Simulation summary

| formula | space group | method | result |
|---|---|---|---|
| CoFeCrO4 | Imma | r²SCAN+U | root-mean-square displacement of Co along one axis at 298 K 0.066 Å; root-mean-square displacement of Fe along one axis at 298 K 0.062 Å; root-mean-square displacement of Cr along one axis at 298 K 0.057 Å; root-mean-square displacement of O along one axis at 298 K 0.070 Å |
| V2Si2O7 | Fd-3m | r²SCAN+U | root-mean-square displacement of V along one axis at 298 K 0.078 Å; root-mean-square displacement of Si along one axis at 298 K 0.047 Å; root-mean-square displacement of O along one axis at 298 K 0.060 Å |
| La3GaOS5 | Pnma | r2SCAN | root-mean-square displacement of La along one axis at 298 K 0.082 Å; root-mean-square displacement of Ga along one axis at 298 K 0.088 Å; root-mean-square displacement of O along one axis at 298 K 0.087 Å; root-mean-square displacement of S along one axis at 298 K 0.093 Å |
| SrAl4Sb2O12 | I4/m | r2SCAN | root-mean-square displacement of Sr along one axis at 298 K 0.114 Å; root-mean-square displacement of Al along one axis at 298 K 0.060 Å; root-mean-square displacement of Sb along one axis at 298 K 0.052 Å; root-mean-square displacement of O along one axis at 298 K 0.068 Å |
| MnFe3O5 | Cmcm | r²SCAN+U | root-mean-square displacement of Mn along one axis at 298 K 0.089 Å; root-mean-square displacement of Fe along one axis at 298 K 0.070 Å; root-mean-square displacement of O along one axis at 298 K 0.076 Å |
| CaCoGe2O6 | C2/c | r²SCAN+U | root-mean-square displacement of Ca along one axis at 298 K 0.085 Å; root-mean-square displacement of Co along one axis at 298 K 0.074 Å; root-mean-square displacement of Ge along one axis at 298 K 0.068 Å; root-mean-square displacement of O along one axis at 298 K 0.086 Å |
| CaSnSe3 | R-3 | r²SCAN+rVV10 | root-mean-square displacement of Ca along one axis at 298 K 0.120 Å; root-mean-square displacement of Sn along one axis at 298 K 0.107 Å; root-mean-square displacement of Se along one axis at 298 K 0.115 Å |
| CaLaMgAl2Si3O12(OH) | P21/m | r2SCAN | root-mean-square displacement of Ca along one axis at 298 K 0.089 Å; root-mean-square displacement of La along one axis at 298 K 0.074 Å; root-mean-square displacement of Mg along one axis at 298 K 0.073 Å; root-mean-square displacement of Al along one axis at 298 K 0.062 Å; root-mean-square displacement of H along one axis at 298 K 0.129 Å; root-mean-square displacement of Si along one axis at 298 K 0.058 Å |
| PrCu3Fe4O12 | Im-3 | r²SCAN+U | root-mean-square displacement of Pr along one axis at 298 K 0.063 Å; root-mean-square displacement of Cu along one axis at 298 K 0.059 Å; root-mean-square displacement of Fe along one axis at 298 K 0.061 Å; root-mean-square displacement of O along one axis at 298 K 0.070 Å |
| CrGeNbO6 | P4_2nm | r²SCAN+U | root-mean-square displacement of Cr along one axis at 298 K 0.053 Å; root-mean-square displacement of Ge along one axis at 298 K 0.056 Å; root-mean-square displacement of Nb along one axis at 298 K 0.057 Å; root-mean-square displacement of O along one axis at 298 K 0.068 Å |
| Heusler YPd2Pb | - | r2SCAN | root-mean-square displacement of Y along one axis at 298 K 0.111 Å; root-mean-square displacement of Pd along one axis at 298 K 0.168 Å; root-mean-square displacement of Pb along one axis at 298 K 0.106 Å |
| orthorhombic Li3FeF6 | - | r²SCAN+U | root-mean-square displacement of Li along one axis at 298 K 0.127 Å; root-mean-square displacement of Fe along one axis at 298 K 0.083 Å; root-mean-square displacement of F along one axis at 298 K 0.109 Å |
| La3Al5S12 | Ia-3d | r2SCAN | root-mean-square displacement of La along one axis at 298 K 0.087 Å; root-mean-square displacement of Al along one axis at 298 K 0.087 Å; root-mean-square displacement of S along one axis at 298 K 0.087 Å |
| HgAsP | R3m | r²SCAN+rVV10 | root-mean-square displacement of Hg along one axis at 298 K 0.261 Å; root-mean-square displacement of As along one axis at 298 K 0.132 Å; root-mean-square displacement of P along one axis at 298 K 0.133 Å |
| BaRhIn2 | Cmcm | r2SCAN | root-mean-square displacement of Ba along one axis at 298 K 0.112 Å; root-mean-square displacement of Rh along one axis at 298 K 0.105 Å; root-mean-square displacement of In along one axis at 298 K 0.105 Å |
| Sr3WO6 | R-3 | r2SCAN | root-mean-square displacement of Sr along one axis at 298 K 0.083 Å; root-mean-square displacement of W along one axis at 298 K 0.068 Å; root-mean-square displacement of O along one axis at 298 K 0.091 Å |
| CrIr3 | Pm-3m | r2SCAN | root-mean-square displacement of Cr along one axis at 298 K 0.056 Å; root-mean-square displacement of Ir along one axis at 298 K 0.047 Å |
| NiAl3 | Pnma | r2SCAN | root-mean-square displacement of Ni along one axis at 298 K 0.069 Å; root-mean-square displacement of Al along one axis at 298 K 0.084 Å |
| KIn3Cr2O8(OH)6 | R-3m | r2SCAN | root-mean-square displacement of K along one axis at 298 K 0.156 Å; root-mean-square displacement of In along one axis at 298 K 0.091 Å; root-mean-square displacement of Cr along one axis at 298 K 0.097 Å; root-mean-square displacement of O along one axis at 298 K 0.123 Å; root-mean-square displacement of H along one axis at 298 K 0.171 Å |
| LaSc3S6 | P21/m | r2SCAN | root-mean-square displacement of La along one axis at 298 K 0.078 Å; root-mean-square displacement of Sc along one axis at 298 K 0.088 Å; root-mean-square displacement of S along one axis at 298 K 0.084 Å |
| Cr5Ge3 | I4/mcm | r2SCAN | root-mean-square displacement of Cr along one axis at 298 K 0.093 Å; root-mean-square displacement of Ge along one axis at 298 K 0.084 Å |
| Li8Bi2PdO10 | C2/m | r2SCAN | root-mean-square displacement of Li along one axis at 298 K 0.124 Å; root-mean-square displacement of Bi along one axis at 298 K 0.062 Å; root-mean-square displacement of Pd along one axis at 298 K 0.074 Å; root-mean-square displacement of O along one axis at 298 K 0.093 Å |
| Ag2NiInF8 | P2/m | r²SCAN+U | root-mean-square displacement of Ag along one axis at 298 K 0.122 Å; root-mean-square displacement of Ni along one axis at 298 K 0.108 Å; root-mean-square displacement of In along one axis at 298 K 0.109 Å; root-mean-square displacement of F along one axis at 298 K 0.156 Å |
| Cu2ScInO4 | P-3m1 | r2SCAN | root-mean-square displacement of Cu along one axis at 298 K 0.115 Å; root-mean-square displacement of Sc along one axis at 298 K 0.076 Å; root-mean-square displacement of In along one axis at 298 K 0.074 Å; root-mean-square displacement of O along one axis at 298 K 0.079 Å |